Computed values

We ran r2SCAN+rVV10 on CO adsorbed on OH-terminated 4H-SiC(0001), with one OH on each top Si atom (coverage 1.02 per nm², intact) (remark: not checked against measurements; an idealized termination) and found that its adsorption energy (negative if bound) is -0.14 eV.

When N<sub>2</sub>H<sub>4</sub> adsorbed on the fluorinated α-Al<sub>2</sub>O<sub>3</sub>(0001) surface with a bridging F density of 15.3 nm⁻² (coverage 0.73 per nm², intact) is calculated with r2SCAN+rVV10 (remark: not checked against measurements), the adsorption energy (negative if bound) is -0.28 eV.

We ran HSE06-D3//r2SCAN+rVV10 on SiPh(OMe)3 adsorbed on α-cristobalite SiO2(101) with 2.4 OSiMe3 and 2.4 OH per nm² (coverage 0.61 per nm², intact) (remark: not checked against measurements; one of several forms of this termination) and found that its adsorption energy (negative if bound) is -0.87 eV.

When cyclo[CH<sub>2</sub>CH<sub>2</sub>CH<sub>2</sub>CH<sub>2</sub>CH<sub>2</sub>CH<sub>2</sub>](ads) on Ru(10-11) is calculated with optB88-vdW//rev-vdW-DF2 (remark: the same calculation in rev-vdW-DF2 missed its lab check), the adsorption energy E<sub>ads</sub> (negative = bound) is -0.83 eV and the formation energy referenced to gas-phase CH<sub>4</sub> and H<sub>2</sub> is 3.00 eV.

We ran r2SCAN+rVV10 on SiH3(NMe2) adsorbed on a free monolayer of MoS2, with one top S in 16 missing (coverage 0.72 per nm², intact) (remark: not checked against measurements) and found that its adsorption energy (negative if bound) is -0.47 eV.

When HI on clean CoSi<sub>2</sub>(111) with a Si-Co-Si trilayer termination (coverage 0.91 per nm², intact) is calculated with vdW-DF2 (remark: not checked against measurements; at best metastable, as a reacted form is lower in r2SCAN+rVV10), the adsorption energy (negative if bound) is -0.24 eV.

When SiCl<sub>3</sub>OCH(CH<sub>2</sub>N(CH<sub>3</sub>)<sub>2</sub>)(CH<sub>3</sub>) adsorbed on Ni/Si-terminated NiSi(111) is calculated with rev-vdW-DF2 (remark: this method missed its lab check), the adsorption energy E<sub>ads</sub> (negative = bound) is -1.49 eV and the formation energy (against CH4(g), NH3(g), H2O(g), SiH4(g), HCl(g) and H2(g)) is -0.32 eV.

When the SiF<sub>3</sub>N(CH<sub>3</sub>)<sub>2</sub> adsorbate on (021)-oriented C49 TiSi<sub>2</sub> terminated by its Si plane (lattice constants a < c < b) is calculated with RPBE//rev-vdW-DF2 (remark: the same calculation in rev-vdW-DF2 missed its lab check), the adsorption energy E<sub>ads</sub> (negative = bound) is 0.22 eV and the formation energy relative to CH<sub>4</sub>(g), NH<sub>3</sub>(g), SiH<sub>4</sub>(g), HF(g) and H<sub>2</sub>(g) is -1.43 eV.

When HfCl<sub>4</sub> adsorbate on a bare β-Si<sub>3</sub>N<sub>4</sub>(0001) slab (coverage 0.67 per nm², intact) is calculated with CCSD(T)-corrected RPA+rSE//r2SCAN+rVV10 (remark: not checked against measurements; partly dissociated, with a bond stretched by over 18%; the surface is metastable, as it has a lower form), the adsorption energy (negative if bound) is -5.92 eV.

We ran HSE06-D3//r2SCAN+rVV10 on SiMe3Cl adsorbed on chlorinated rutile TiO2(110), with 2.6 terminal Cl and 2.6 bridging Cl per nm² (coverage 0.87 per nm², intact) (remark: not checked against measurements; depends on the slab's thickness) and found that its adsorption energy (negative if bound) is -0.97 eV.

We ran r2SCAN+rVV10 on CF4 adsorbed on Si(100)-(2×1), with one OH and one H on each dimer, and every OH on the same side of the row (coverage 0.85 per nm², intact) (remark: not checked against measurements) and found that its adsorption energy (negative if bound) is -0.23 eV.

When atomic H adsorbed on amorphous HfO2 with 6.7 F per nm² (coverage 0.84 per nm²) is calculated with rev-vdW-DF2//r2SCAN+rVV10 (remark: not checked against measurements; one small patch, and a learned potential made the glass; the surface is metastable, as it has a lower form), the adsorption energy (negative if bound) is -0.85 eV and the E(adsorbate/surface) − E(surface) − ½E(H<sub>2</sub>) is 1.58 eV.